Crystal  Case  Theory  Remark  Arrhenius activation energy for product desorption into the gas phase at 250 °C [eV]  log10 A (s⁻¹) for desorption of the gaseous product at 250 °C  log10[k_des(product) (s⁻¹)] at 250 °C
SiOCH, modeled as methylated amorphous SiO2 with 2.8 Si-CH3 and 1.4 OH per nm²  reaction O-H* + Hf(NMe2)4 → O-Hf(NMe2)3* + HNMe2 (Hf(NMe2)4 = tetrakis(dimethylamido)hafnium), A = 1.45 nm², P = 10 Pa  transition-state theory on r2SCAN+rVV10  not checked against measurements; an upper limit; one patch of a glass that a learned potential made; the slab may have a lower form  0.69  17.7  11.0